Calculated properties

When the aqueous cleavage of the Si-N bond of Si(NH2)(OH)2-NHSiH3 (a cluster model of silicon nitride) by HF2⁻ (3 further explicit waters, etchant at 1 mol/L, associative path) is calculated with PBE0-D3(BJ)/SMD//B3LYP-D4 (remark: this method missed its lab check; in ωB97M-V/SMD it lies below a neighboring minimum, so is no barrier from that side), the Gibbs free energy of the second transition state (H transfer) relative to the separated reactants at 25 °C is 22.2 kJ mol⁻¹ and the free energy of the H-transfer transition state TS3 relative to the isolated reactants at 25 °C is 20.4 kJ mol⁻¹.
We ran ωB97M-V/C-PCM//B3LYP-D4 on the aqueous cleavage of the Si-N bond of Si(NH2)2(OH)-NHSiH3 (a cluster model of silicon nitride) by water (3 further explicit waters, in pure water, associative path) (remark: this method missed its lab check; in ωB97M-V/SMD it lies below a neighboring minimum, so is no barrier from that side) and found that its Gibbs energy ΔG at 25 °C of transition state 2 (2 hydrogen transfers) referenced to infinitely separated reactants is 64.1 kJ mol⁻¹ and its ΔG‡ of TS4 (H transfer) measured from the separated reactants at 25 °C is 33.4 kJ mol⁻¹.
We ran r²SCAN-D4/SMD//B3LYP-D4 on the reaction of aqueous HF with SiH(SiH3)2-H (a cluster model of silicon) that breaks the Si-H bond (3 additional explicit H₂O, etchant at 1 mol L⁻¹, associative reaction path) (remark: this method missed its lab check; in ωB97M-V/SMD it lies below a neighboring minimum, so is no barrier from that side) and found that its ΔG‡ of TS2 (Si–H scission with H transfer, 25 °C) measured from the separated reactants is 70.7 kJ mol⁻¹.
We ran ωB97M-V/SMD//B3LYP-D4 on the aqueous Si(OSiH3)3-OSiH3 + HF2⁻ reaction (Si–O cleavage, SiO2 cluster model) (3 additional explicit H₂O, etchant at 1 mol L⁻¹, associative reaction path) (remark: this method missed its lab check; the vibrations don't confirm a saddle) and found that its Gibbs free energy of the second transition state (H transfer) relative to the separated reactants at 25 °C is 41.5 kJ mol⁻¹.
When the aqueous Si(CH3)(OH)2-NHSiH3 + HF2⁻ reaction (Si–N cleavage, SiCN cluster model) (3 additional explicit H₂O, etchant at 1 mol L⁻¹, associative reaction path) is calculated with r²SCAN-D4/SMD//B3LYP-D4 (remark: this method missed its lab check; in ωB97M-V/SMD it lies below a neighboring minimum, so is no barrier from that side), the ΔG‡(TS2) with respect to the separated reactants for Si–N bond scission at 25 °C is 7.7 kJ mol⁻¹.
When the aqueous cleavage of the Si-N bond of Si(NH2)3-NH2 (a cluster model of silicon nitride) by HO2⁻ (keeping its O-O bond) (3 further explicit waters, etchant at 1 mol/L, associative path) is calculated with ωB97M-V/C-PCM//B3LYP-D4 (remark: this method missed its lab check; in ωB97M-V/SMD it lies below a neighboring minimum, so is no barrier from that side), the Gibbs free energy of the second transition state (H transfer) relative to the separated reactants at 25 °C is 44.5 kJ mol⁻¹.
We ran ωB97M-V/C-PCM//B3LYP-D4 on aqueous-phase oxidation of Ge(OH)3-H at the Ge-H bond by the HO2⁻ anion (3 additional explicit water molecules, 1 M etchant, stepwise oxidation) (remark: this method missed its lab check; probably too high, as this functional overestimates saddles with a long O-O bond) and found that its Gibbs free energy change from the free reactants to the second transition state (H–O bond forms as the Ge–H and O–O bonds break) at 25 °C is 79.8 kJ mol⁻¹.
We ran r²SCAN-D4/SMD//B3LYP-D4 on Si–Cl bond cleavage by F⁻ in SiH(SiH3)2–Cl (a cluster model of halogen-etched silicon) in aqueous solution (3 additional explicit H₂O, etchant at 1 mol L⁻¹, associative reaction path) (remark: this method missed its lab check; no saddle was found, so a constrained structure stands in for it) and found that its ΔG‡(TS2) with respect to the separated reactants for Si–Cl bond scission at 25 °C is 3.9 kJ mol⁻¹.
We ran ωB97M-V/C-PCM//B3LYP-D4 on H3PO4-promoted Si–N hydrolysis of the silicon nitride model cluster Si(NH2)3-NHSi(OH)3 in water (3 additional explicit H₂O, etchant at 1 mol L⁻¹, associative reaction path) (remark: this method missed its lab check; in ωB97M-V/SMD it lies below a neighboring minimum, so is no barrier from that side) and found that its Gibbs energy ΔG at 25 °C of transition state 2 (2 hydrogen transfers) referenced to infinitely separated reactants is -29.8 kJ mol⁻¹ and its Gibbs energy of the seventh transition state relative to the separated reactants (H transfer, 25 °C) is -62.6 kJ/mol.
We ran LC-ωPBE-D3(BJ)/SMD//B3LYP-D4 on the aqueous cleavage of the Si-O bond of Si(OH)3-OH by HF2⁻ with NH4⁺ (extra explicit H2O: 3, etchant: 1 mol/L, preassociated, mechanism: associative) (remark: this method missed its lab check; in ωB97M-V/SMD it lies below a neighboring minimum, so is no barrier from that side) and found that its Gibbs free energy of the second transition state (H transfer) relative to the separated reactants at 25 °C is 36.7 kJ mol⁻¹.
We ran r²SCAN-D4/SMD//B3LYP-D4 on the silicon nitride wet-etch step in which H2O cleaves the Si-N bond of the model cluster Si(NH2)3-NHSiF3 in aqueous solution (microsolvated by 3 additional waters, in pure water, associative channel) (remark: this method missed its lab check; in ωB97M-V/SMD it lies below a neighboring minimum, so is no barrier from that side) and found that its Gibbs energy ΔG at 25 °C of transition state 2 (2 hydrogen transfers) referenced to infinitely separated reactants is 49.8 kJ mol⁻¹.
When Si–O bond scission by water in the low-k SiOCH cluster model Si(CH3)2F–OSiH3 under aqueous conditions (microsolvated by 3 additional waters, in pure water, associative channel) is calculated with PBE0-D3(BJ)/SMD//B3LYP-D4 (remark: this method missed its lab check; in ωB97M-V/SMD it lies below a neighboring minimum, so is no barrier from that side), the Gibbs free energy of TS2 (Si–O bond cleavage with H transfer) relative to the separated reactants at 25 °C is 87.5 kJ mol⁻¹.
We ran LC-ωPBE-D3(BJ)/SMD//B3LYP-D4 on the aqueous cleavage of the Si-Br bond of Si(SiH3)3-Br (a cluster model of silicon after a halogen's etch) by H3PO4 (3 further explicit waters, etchant at 1 mol/L, associative path) (remark: this method missed its lab check; no saddle was found, so a constrained structure stands in for it) and found that its ΔG‡(TS2) with respect to the separated reactants for Si–Br bond scission at 25 °C is 53.5 kJ mol⁻¹.
When the breaking of the silicon–oxygen bond of SiF3–OB(OH)2, a molecular model of borosilicate glass, by solvent water with the aid of H3PO4 (3 additional explicit H₂O, etchant at 1 mol L⁻¹, associative reaction path) is calculated with ωB97M-V/C-PCM//B3LYP-D4 (remark: this method missed its lab check; in ωB97M-V/SMD it lies below a neighboring minimum, so is no barrier from that side), the Gibbs free energy of the second transition state (H transfer) relative to the separated reactants at 25 °C is 27.5 kJ mol⁻¹ and the free energy of the H-transfer transition state TS3 relative to the isolated reactants at 25 °C is 52.9 kJ mol⁻¹.
When the aqueous cleavage of the Ge-O bond of GeH(GeH3)2-OH (a cluster model of germanium) by HF with H3O⁺ (3 further explicit waters, etchant at 1 mol/L, its parts already together, associative path) is calculated with r²SCAN-D4/SMD//B3LYP-D4 (remark: this method missed its lab check; no saddle was found, so a constrained structure stands in for it), the ΔG‡(TS2) with respect to the separated reactants for Ge–O bond scission at 25 °C is 18.6 kJ mol⁻¹.
When the aqueous cleavage of the Si-Si bond of SiH3-SiH3 (a cluster model of silicon) by HO2⁻ (keeping its O-O bond) (3 further explicit waters, etchant at 1 mol/L, associative path) is calculated with DLPNO-CCSD(T)/CBS//B3LYP-D4 plus ωB97M-V/SMD solvation (remark: this method missed its lab check; no saddle was found, so a constrained structure stands in for it), the G_rel of the second TS (Si–Si bond rupture, 25 °C, zero at the isolated reactants) is 58.2 kJ mol⁻¹.